Simulation summary

When orthorhombic IrF2I2 in Cmmm is calculated with rVV10 (remark: doubtful: it relaxed to a cell whose proportions differ from the given one's by over 8%), the compression modulus is 43 GPa. We ran PBEsol on monoclinic W2Mo2P5As3 in Cm (P = 1.5 GPa) and found that its DOS within ~0.4 eV of E_F is 0.216 states/eV per atom. We ran PBEsol on monoclinic Ca2Hg3Cu2 in C2/m and found that its formation enthalpy is -0.32 eV per atom. We ran LDA on tetragonal NbPt6Zn in P4/mmm (remark: doubtful: it includes the strain energy of another functional's geometry) and found that its formation enthalpy is -0.57 eV per atom. We ran PBEsol on CrRu2ZnN in P4/mmm and found that its volume is 12.0 Å3/atom. We ran r2SCAN on ZrNH in P4222 and found that its ρ_calc is 5.273 g/cc, its average nearest-neighbor distance ⟨d_NN⟩ is 2.173 Å, its unit-cell parameter a is 5.136 Å and its c-axis lattice parameter is 5.074 Å. We ran rev-vdW-DF2 on K2HfBr5I in I4mm and found that its median photon energy of the optical transitions is 6.996 eV. When orthorhombic C26H18N4Ni in Cmc21 (P = 2 GPa) is calculated with HSE06, the calculated energy band gap is 2.10 eV. When monoclinic Cs4Rb4ZnHgBi4 in C2/m (P = 1 GPa) is calculated with PBEsol (remark: doubtful), the hole effective mass m_h* harmonically averaged over directions is 0.967 mₑ. When trigonal Sn2Ti2S3Te5 in P3m1 is calculated with PET-OMAD-S (machine-learned potential) (remark: doubtful: it includes the strain energy of another functional's geometry), the formation enthalpy is -0.39 eV per atom. When monoclinic SnGeAs4Te8 in C2/m is calculated with r2SCAN+rVV10, the unit-cell parameter a is 27.03 Å, the b-axis length is 4.132 Å, the c-axis lattice parameter is 7.176 Å, the ρ_calc is 6.289 g/cc, the average nearest-neighbor distance ⟨d_NN⟩ is 2.893 Å and the conventional unit cell angle β is 95.27 °. When tetragonal Pd8Cd in I4/mmm is calculated with MACE-MPA-0 (machine-learned potential), the compression modulus is 136 GPa. When tetragonal Ti3WRu3Co in P4mm is calculated with LDA, the net magnetization is 0.18 Bohr magnetons per atom. When Sc4TiAsTe2 in P2/m is calculated with r2SCAN (remark: not the ground state), the compression modulus is 59 GPa. We ran r2SCAN on orthorhombic MgZnSe2 in Aem2 and found that its formation enthalpy is -1.15 eV per atom. We ran r2SCANh on tetragonal NaGaGeSe4 in I-4 (lattice parameters set to AgGaGeSe4 values) and found that its calculated energy band gap is 2.91 eV. We ran HSE06 on monoclinic MgAgAlSe3 in Cm ([010] axis strained by -3%, remaining dimensions unchanged) and found that its calculated energy band gap is 1.89 eV. We ran LDA on rhombohedral MgSn3C4N8 in R-3m (remark: doubtful: it includes the strain energy of another functional's geometry) and found that its formation enthalpy is -0.11 eV per atom. When RhSn in C2/m is calculated with PET-OMat-S (machine-learned potential), the formation enthalpy is -0.39 eV per atom. When Ti3CoIr2Si3 in P3m1 is calculated with MACE-MPA-0 (machine-learned potential), the formation enthalpy is -0.43 eV per atom. When trigonal Ga3B3As4P2 in P3m1 is calculated with PBEsol+D3, the calculated direct gap E_g,dir is 0.228 eV. We ran PET-OMAD-S (machine-learned potential) on trigonal GaAlAsSb in P3m1 and found that its formation enthalpy is -0.19 eV per atom. We ran HSE06 on K2SrCd2Te4 in C2/m (-0.8% biaxial strain in the (010) plane) and found that its calculated direct gap E_g,dir is 2.069 eV, its ΔE vs. the undeformed cell is 0.705 meV/atom and its average of the two in-plane principal stresses (tension taken as positive) is -0.294 GPa. We ran LDA+U on elpasolite Cs2KCoF6 and found that its DOS within ~0.2 eV of E_F is 0.827 states/eV per atom, its spin polarization near the Fermi level is -100 % and its largest local spin magnetic moment μ_spin is 3.194 Bohr magnetons.